Simulation summary

hybrid DFT (HSE06) run on monoclinic Ga2O3, N-on-O substitution next to a N-on-O substitution, charge +1, spin 1/2, on the O site with 3 Ga at a mean 1.87 Å and the O site with 3 Ga at a mean 1.87 Å, about C2h symmetry, nucleus: Ga with 5 O at 1.90 to 2.08 Å and 1 N at 2.30 Å, 2.3 Å from the atom with the most spin, mean of 2 alike (remark: this charge is never the stable one) finished: ⁶⁹Ga quadrupolar coupling constant C_Q = 19.3 MHz, EFG asymmetry (V_xx − V_yy)/V_zz = 0.59, atomic spin population (Voronoi partitioning) = 0.028 electrons, net s-electron spin within the atom's projector augmented-wave sphere = 0.004 electrons, p-orbital spin population in the atom's PAW sphere = 0.011 electrons, d-projected spin magnetization within the atom's PAW sphere = 0.010 electrons
hybrid DFT (HSE06) run on wurtzite GaN (P63mc), As on N's site, charge +1, spin 1/2, about C1 symmetry, nucleus: Ga with 3 N at 1.92 to 1.93 Å and 1 As at 2.29 Å, 2.29 Å from the atom with the most spin finished: ⁶⁹Ga quadrupolar coupling constant C_Q = 18.6 MHz, EFG asymmetry (V_xx − V_yy)/V_zz = 0.08, atomic spin population (Voronoi partitioning) = -0.002 electrons, net s-electron spin within the atom's projector augmented-wave sphere = -0.003 electrons, p-orbital spin population in the atom's PAW sphere = -0.006 electrons, d-projected spin magnetization within the atom's PAW sphere = 0.004 electrons